{"formula": "BaTlAs", "sg": "P3m1", "case": "(11-20) surface, 11.5 Å film", "xc": "DFT (PBEsol)", "electron affinity [eV]": 3.0}
{"formula": "MnTeMoO6", "case": "atomically thin sheet", "xc": "DFT (r2SCAN)", "electron affinity [eV]": 4.8}
{"formula": "rhombohedral Pb4SSe2Te", "sg": "R3m", "case": "(11-20) slab, film thickness 4.3 Å", "xc": "HSE03", "electron affinity [eV]": 3.1}
{"formula": "monoclinic BaScCuSe3", "sg": "P21/m", "case": "(010) slab, film thickness 6.0 Å", "xc": "hybrid DFT (HSE06)", "electron affinity [eV]": 3.1}
{"formula": "orthorhombic SrMgSn", "sg": "Pnma", "case": "(100) slab, film thickness 8.1 Å", "xc": "DFT (r2SCAN)", "electron affinity [eV]": 4.1}
{"formula": "monoclinic LaCu2F6", "sg": "C2/m", "case": "(010) slab, film thickness 4.1 Å", "xc": "HISS", "remark": "doubtful: the cells may be in different spin or electronic states, so their differences needn't come from the stated change", "electron affinity [eV]": 4.7}
{"formula": "monoclinic MnGa2O4", "sg": "C2/m", "case": "(010) slab, film thickness 4.5 Å", "xc": "HISS", "remark": "not the ground state", "electron affinity [eV]": 3.0}
{"formula": "ordered Hf0.25Zr0.75S2", "case": "atomically thin sheet", "xc": "DFT-LDA", "electron affinity [eV]": 5.5}
{"formula": "Sr2Ru3O8", "sg": "C2/m", "case": "(110) surface, 10.8 Å film", "xc": "hybrid DFT (HSE06)", "electron affinity [eV]": 3.0}
{"formula": "AuAsO3", "sg": "C2/m", "case": "(100) surface, 9.7 Å film", "xc": "DFT (r2SCAN)", "electron affinity [eV]": 5.7}
{"formula": "tetragonal ordered Mg0.25Zn0.75O", "sg": "I4/mmm", "case": "(100) slab, film thickness 8.5 Å", "xc": "PBEsol+D3(BJ)", "electron affinity [eV]": 3.4}
{"formula": "trigonal ordered Sr0.5Ca0.5Si2", "sg": "P-3m1", "case": "(11-20) slab, film thickness 3.9 Å", "xc": "DFT (r2SCAN)", "electron affinity [eV]": 3.8}
{"formula": "orthorhombic In5PAs2Sb2", "sg": "Imm2", "case": "(100) slab, film thickness 4.4 Å", "xc": "DFT (PBEsol)", "electron affinity [eV]": 3.7}
{"formula": "rhombohedral NaAcPo2", "sg": "R-3m", "case": "(10-10) slab, film thickness 8.3 Å", "xc": "DFT (PBEsol)", "electron affinity [eV]": 3.3}
{"formula": "monoclinic In5NP3As", "sg": "Cm", "case": "(010) slab, film thickness 4.0 Å", "xc": "DFT (r2SCAN)", "electron affinity [eV]": 3.6}
{"formula": "cubic CaTiF6", "sg": "Fm-3m", "case": "(001) slab, film thickness 16.5 Å", "xc": "optB86b-vdW", "electron affinity [eV]": 4.8}
{"formula": "tetragonal GaAs", "sg": "P42/mnm", "case": "(100) slab, film thickness 6.9 Å", "xc": "DFT (r2SCAN)", "electron affinity [eV]": 4.2, "observed": "GaAs (F-43m): electron affinity 4 eV (single crystal, (100) face, photoemission yield spectroscopy)"}
{"formula": "InCrO3", "sg": "Pnma", "case": "(001) surface, 7.7 Å film", "xc": "DFT (r2SCAN)", "remark": "not the ground state", "electron affinity [eV]": 4.3}
{"formula": "orthorhombic ordered Sc0.6Ga0.4N", "sg": "Immm", "case": "(010) slab, film thickness 4.4 Å", "xc": "DFT (PBEsol)", "electron affinity [eV]": 3.0}
{"formula": "BaCdBiF", "case": "(100) surface slab, around 9 Å in thickness, indices relative to the ordered structure's axes, outermost Bi exchanged for Sb", "xc": "DFT (r2SCAN)", "electron affinity [eV]": 2.1}
{"formula": "tetragonal BaIn2Te4", "sg": "P4/nbm", "case": "(100) slab, film thickness 12.7 Å", "xc": "DFT (r2SCAN)", "electron affinity [eV]": 4.1}
{"formula": "monoclinic AsSeCl", "sg": "P21/m", "case": "atomically thin sheet, 1-layer", "xc": "PBEsol+D3(BJ)", "electron affinity [eV]": 4.5}
{"formula": "SrO3", "sg": "Aea2", "case": "(100) surface, 11.7 Å film", "xc": "hybrid DFT (HSE06)", "electron affinity [eV]": 0.8}
{"formula": "Hf2SnSe6", "case": "atomically thin sheet", "xc": "DFT-LDA", "electron affinity [eV]": 6.0}